| compound | system | theory | remark | shortest O-Al distance from the solute [Å] | Voronoi volume of the O solute [Å^3] |
|---|---|---|---|---|---|
| interstitial O at the Al-terminated θ-CuAl2(001)/Ta-terminated WC-type TaN(0001) coincidence interface | most stable site, solute coverage 1 atom per 1.08 nm², 3:15 coincidence cell, 15° rotation, TaN strained 0.1% and -3.7% | r2SCAN meta-GGA | an idealized interface, with no sites tried inside the TaN | 1.80 | 13.0 |